Simulation summary

Task: estimate the PET-OMat-S (machine-learned potential) result for the Mn-Fe-Ni compound MnFe2Ni (I4/mmm, no. 139).
Answer: softest optical mode frequency at q = 0 (negative if unstable) 193.7 cm-1

Task: estimate the revTPSS result for Mo2STe2Se (Pm, no. 6) (remark: doubtful: it includes the strain energy of another functional's geometry).
Answer: formation energy -0.53 eV/atom

Task: estimate the PET-OMAD-S+D3(BJ) (machine-learned potential) result for magnesium-site cadmium (site 2 of 2) in magnesium zinc sulfide Mg2Zn5S7 (R3m, no. 160) (1 in 6).
Answer: substitutional energy 1.72 eV

Q: What does PET-OMat-S (machine-learned potential) give for Li4Ba2Cd4SiGe3 (Cm, no. 8)?
A: The isotropic aggregate VS is 2.163 km/s and the ΘD (elastic) is 250.5 K.

Q: What does r2SCAN+rVV10 give for a (010)-oriented surface of magnesium lutetium titanium oxide MgLu2TiO6 (P21/c, no. 14) (11.1 Å film)?
A: The ionization energy is 6.37 eV.

Q: What does PBEsol give for the Ti-Nb-Mo-Cu compound TiNbMoCu (F-43m, no. 216)?
A: The volume is 15.2 Å^3/atom.

Q: What does PBEsol give for MgIrO4 (P21/c)?
A: The DOS near EF (about ±0.4 eV) is 0.656 states/eV per atom.

Q: What does HISS give for nickel-site copper in Ba-Ca-Ni compound Ba3CaNi (R-3m, no. 166) (1 in 7)?
A: The DOS near EF (about ±0.4 eV) is 0.729 states/eV per atom.

Task: estimate the SG4 result for the neutral zirconium vacancy (15-fold site) in zirconium gold carbide Zr3AuC (Cmcm, no. 63) (30-atom cell, from the pure elements) (remark: doubtful: it includes the strain energy of another functional's geometry).
Answer: formation energy E_f 4.73 eV

Q: What does PBEsol+SOC give for a (110)-oriented surface of Mo-Fe compound MoFe4 (I4/m, no. 87) (4.5 Å film) (remark: doubtful)?
A: The magnetic moment is 1.89 Bohr magnetons per atom.

Task: estimate the vdW-DF3-opt2 result for the titanium telluride Ti2Te3 (R-3, no. 148).
Answer: DOS near EF (about ±0.4 eV) 0.800 states/eV per atom

Q: What does HSE06 give for Ba2ZrMoO6 (I4/mmm)?
A: The largest local magnetic moment (spin contribution) is 1.609 μB.

Task: estimate the vdW-DF3-opt1 result for a (110)-oriented surface of Hf-Ru compound Hf2Ru (P4/mmm, no. 123) (6.8 Å film).
Answer: DOS near EF (about ±0.2 eV) 0.865 states/eV per atom

Q: What does HSE03 give for Nb2VRu6Zn3 (Immm)?
A: The volume is 14.0 Å^3/atom.

Task: estimate the MS2 result for In3GaP2Sb2 (Amm2).
Answer: calculated VBM–CBM gap 0.00 eV

Task: estimate the r²SCAN result for the titanium molybdenum silicide Ti2Mo3Si4 (P21/c, no. 14).
Answer: a-axis length 6.560 Å, unit cell dimension b 6.632 Å and unit-cell edge length c 6.420 Å